Simulation summary

We ran r2SCAN+U on a random alloy of Y0.75La0.25CoO3 (Pnma) and found that its mean nearest neighbour distances (Y–O) is 2.43 Å and its mean nearest neighbour distances (La–O) is 2.53 Å.
We ran r²SCAN on a disordered solid solution of Fe0.75Cu2.25Sn (#194) and found that its mean nearest neighbour distances (Fe–Fe) is 2.59 Å, its mean nearest neighbour distances (Fe–Cu) is 2.72 Å, its mean nearest neighbour distances (Fe–Sn) is 2.76 Å, its mean nearest neighbour distances (Cu–Cu) is 2.68 Å and its mean nearest neighbour distances (Cu–Sn) is 2.75 Å.
We ran r2SCAN+rVV10 on a random alloy of Ge0.933Hg0.067Te (R3m) and found that its mean nearest neighbour distances (Ge–Te) is 3.02 Å and its mean nearest neighbour distances (Hg–Te) is 3.10 Å.
When a random alloy of LaIn0.875Sc0.125O3 (Pnma) is calculated with r²SCAN, the mean nearest neighbour distances (In–O) is 2.17 Å and the mean nearest neighbour distances (Sc–O) is 2.12 Å.
When a disordered solid solution of Mg(TaxBi1−x)2O6 (x = 0.357) (#136) is calculated with r²SCAN, the mean nearest neighbour distances (Ta–O) is 2.00 Å and the mean nearest neighbour distances (Bi–O) is 2.10 Å.
We ran r2SCAN+rVV10 on a disordered solid solution of WxHf1−xSe2 (x = 0.75) (#194) and found that its mean nearest neighbour distances (W–Se) is 2.54 Å and its mean nearest neighbour distances (Hf–Se) is 2.64 Å.
When a disordered solid solution of Cu2CdSnTe3.6Se0.4 (#121) is calculated with r2SCAN+rVV10, the mean nearest neighbour distances (Cu–Te) is 2.57 Å, the mean nearest neighbour distances (Cu–Se) is 2.43 Å, the mean nearest neighbour distances (Cd–Te) is 2.82 Å, the mean nearest neighbour distances (Cd–Se) is 2.68 Å, the mean nearest neighbour distances (Sn–Te) is 2.79 Å and the mean nearest neighbour distances (Sn–Se) is 2.62 Å.
We ran r2SCAN+U on a disordered solid solution of CaxY1−xVO3 (x = 0.625) (#62) and found that its mean nearest neighbour distances (Ca–O) is 2.49 Å and its mean nearest neighbour distances (Y–O) is 2.42 Å.
We ran r²SCAN on a random alloy of Ti0.75Cr0.25Rh3 (Pm-3m) and found that its mean nearest neighbour distances (Ti–Rh) is 2.70 Å and its mean nearest neighbour distances (Cr–Rh) is 2.68 Å.
When a disordered solid solution of ScxMg1−xNi2Sn (x = 0.25) (#225) is calculated with r²SCAN, the mean nearest neighbour distances (Sc–Ni) is 2.66 Å and the mean nearest neighbour distances (Mg–Ni) is 2.66 Å.
We ran r²SCAN on a disordered solid solution of SrxBa1−xO2 (x = 0.114) (#139) and found that its mean nearest neighbour distances (Sr–O) is 2.68 Å and its mean nearest neighbour distances (Ba–O) is 2.77 Å.
We ran r²SCAN on a random alloy of SrSi0.75Ge0.25O3 (C2/c) and found that its mean nearest neighbour distances (Si–O) is 1.63 Å and its mean nearest neighbour distances (Ge–O) is 1.75 Å.
When a disordered solid solution of Si1−xCx (x = 0.031) (#227) is calculated with r²SCAN, the mean nearest neighbour distances (Si–Si) is 2.35 Å and the mean nearest neighbour distances (Si–C) is 2.01 Å.
We ran r²SCAN on a disordered solid solution of GexTi1−xO2 (x = 0.381) (#136) and found that its mean nearest neighbour distances (Ge–O) is 1.90 Å and its mean nearest neighbour distances (Ti–O) is 1.95 Å.
We ran r2SCAN+rVV10 on a disordered solid solution of SnxSi1−xSe2 (x = 0.758) (#164) and found that its mean nearest neighbour distances (Sn–Se) is 2.70 Å and its mean nearest neighbour distances (Si–Se) is 2.51 Å.
When a random alloy of Cu2ZnGeS2.5Se1.5 (I-42m) is calculated with r²SCAN, the mean nearest neighbour distances (Cu–S) is 2.28 Å, the mean nearest neighbour distances (Cu–Se) is 2.40 Å, the mean nearest neighbour distances (Zn–S) is 2.36 Å, the mean nearest neighbour distances (Zn–Se) is 2.46 Å, the mean nearest neighbour distances (Ge–S) is 2.27 Å and the mean nearest neighbour distances (Ge–Se) is 2.38 Å.
When a disordered solid solution of BN1−xAsx (x = 0.031) (#216) is calculated with r²SCAN, the mean nearest neighbour distances (B–N) is 1.57 Å and the mean nearest neighbour distances (B–As) is 1.83 Å.
When a disordered solid solution of GdGaxSc1−xO3 (x = 0.875) (#62) is calculated with r²SCAN, the mean nearest neighbour distances (Ga–O) is 1.99 Å and the mean nearest neighbour distances (Sc–O) is 2.07 Å.
We ran r2SCAN+rVV10 on a disordered solid solution of CdSe1−xTex (x = 0.5) (#186) and found that its mean nearest neighbour distances (Cd–Se) is 2.66 Å and its mean nearest neighbour distances (Cd–Te) is 2.81 Å.
When a disordered solid solution of Nb3Te0.25Pt0.75 (#223) is calculated with r²SCAN, the mean nearest neighbour distances (Nb–Te) is 2.92 Å and the mean nearest neighbour distances (Nb–Pt) is 2.90 Å.
We ran r²SCAN on a disordered solid solution of RuAl1−xScx (x = 0.767) (#221) and found that its mean nearest neighbour distances (Ru–Al) is 2.67 Å and its mean nearest neighbour distances (Ru–Sc) is 2.74 Å.
When a disordered solid solution of CuAlxGa1−xS2 (x = 0.625) (#122) is calculated with r²SCAN, the mean nearest neighbour distances (Al–S) is 2.27 Å and the mean nearest neighbour distances (Ga–S) is 2.29 Å.
We ran r2SCAN+U on a disordered solid solution of LaVxY1−xO3 (x = 0.875) (#14) and found that its mean nearest neighbour distances (V–O) is 2.03 Å and its mean nearest neighbour distances (Y–O) is 2.19 Å.
We ran r²SCAN on a random alloy of ZnSi0.5Ge0.5N2 (Pna21) and found that its mean nearest neighbour distances (Si–N) is 1.75 Å and its mean nearest neighbour distances (Ge–N) is 1.85 Å.